Q: What does r²SCAN + SOC give for holes in CsAuCl4 (space group C2/c)?
A: The thermopower at 300 K for a doping level of 1e+18 cm⁻³ is 714 μV/K, the thermopower at 300 K for a doping level of 1e+19 cm⁻³ is 516 μV/K, the thermopower at 300 K for a doping level of 1e+20 cm⁻³ is 319 μV/K and the thermopower at 300 K for a doping level of 1e+21 cm⁻³ is 132 μV/K.

Q: What does r2SCAN give for weberite Ca2O7Sb2 (300 K)?
A: The upper cut-off frequency enclosing 50% of the integrated spectral thermal conductivity κ(ω) is 69 1/cm and the upper cut-off frequency enclosing 90% of the integrated spectral thermal conductivity κ(ω) is 349 1/cm.

Q: What does r2SCAN give for CaLaNS (space group R3m, no. 160) (300 K)?
A: The median mean free path Λ of thermal energy carriers is 23 nm, the median group velocity of heat-carrying phonons is 2.7 km/s and the median heat-carrier lifetime is 7.7 ps.

Q: What does r²SCAN + SOC give for Bi2GeSe4 (space group R-3m, no. 166) (remark: The undoped crystal's own electrons and holes change the coefficient by 10 μV/K or more up to 10¹⁹ per cm³ at 600 K and up to 10²⁰ at 900 K, and the second set's often at heavier doping and lower temperature too. Those values hang on the gap, and on giving electrons and holes the same relaxation time. r2SCAN usually makes a gap too narrow. HSE06 gives these bands a gap of 0.33 eV)?
A: The S_undoped(300 K) is -65 μV/K, the S_undoped(600 K) is 15 μV/K and the S_undoped(900 K) is 41 μV/K.

Q: What does r²SCAN+U give for NiO10Te2V2 (space group P-1, no. 2) (600 K)?
A: The frequency at 50% cumulative lattice thermal conductivity for 100 nm grains is 73 1/cm and the frequency at 90% cumulative lattice thermal conductivity for 100 nm grains is 403 1/cm.

Q: What does r2SCAN give for Ho2ZnS4 (space group Pnma) (at 600 K)?
A: The a-axis lattice thermal conductivity of a single 100 nm grain is 1.1 W/(m·K), the κ_L ∥ b (within one 100 nm grain) is 1.5 W/(m·K) and the lattice contribution to the thermal conductivity along c within one grain of size 100 nm is 1.3 W/(m·K).

Q: What does HSE06 + SOC give for holes in AgAlGeS4 (space group I-4, no. 82)?
A: The thermopower at 300 K for a doping level of 1e+18 cm⁻³ is 663 μV/K, the thermopower at 300 K for a doping level of 1e+19 cm⁻³ is 465 μV/K, the thermopower at 300 K for a doping level of 1e+20 cm⁻³ is 274 μV/K and the thermopower at 300 K for a doping level of 1e+21 cm⁻³ is 116 μV/K.

Q: What does r2SCAN give for N6Ta5 (space group P63/mcm, no. 193)?
A: The ω_max is 684 1/cm, the phonon band center is 378 1/cm, the Debye temperature from the first moment of the phonon density of states is 725 K, the maximum phonon gap is 203 1/cm, the vibrational energy at 0 K is 70.3 meV atom⁻¹ and the specific heat c_v at 298 K is 0.204 kJ/(kg K).

Q: What does r2SCAN give for O6SeSrV (space group P-31c, no. 163) (300 K)?
A: The κ_lat is 4.4 W/(m·K), the lattice thermal conductivity κ_l in the absence of isotopic disorder is 4.5 W/(m·K), the phonon thermal conductivity κ_ph in grains of size 100 nm is 3.4 W/(m·K), the lattice component of thermal diffusivity is 1.9 mm²/s, the constant-volume heat capacity is 2.39 MJ/(m³ K) and the mode-heat-capacity-weighted average anharmonic linewidth as a percentage of frequency is 3.5.

Q: What does r²SCAN+rVV10 give for demicheleite-(Br) (BiBrS) (300 K)?
A: The median group velocity of heat-carrying phonons along the direction of lowest thermal conductivity is 0.83 km/s and the median relaxation time of heat-carrying phonons along the lowest-κ direction is 16 ps.

Task: estimate the r2SCAN result for Dy2O5Ti (space group Pnma, no. 62) (600 K).
Answer: upper cut-off frequency enclosing 50% of the integrated spectral thermal conductivity κ(ω) 53 1/cm and upper cut-off frequency enclosing 90% of the integrated spectral thermal conductivity κ(ω) 194 1/cm

Q: What does r2SCAN give for cubic BaNbO3 (300 K) (remark: metallic, and in good metals electrons carry most of the heat; the lattice part leaves out scattering by electrons, so may be too high)?
A: The electronic part of the thermal conductivity at 300 K derived from the electrical resistivity via the W–F law is 74 W/(m·K), the κ_lat is 12 W/(m·K), the lattice thermal conductivity κ_l in the absence of isotopic disorder is 12 W/(m·K), the phonon thermal conductivity κ_ph in grains of size 100 nm is 7.6 W/(m·K), the lattice component of thermal diffusivity is 4.8 mm²/s, the constant-volume heat capacity is 2.45 MJ/(m³ K) and the mode-heat-capacity-weighted average anharmonic linewidth as a percentage of frequency is 1.3.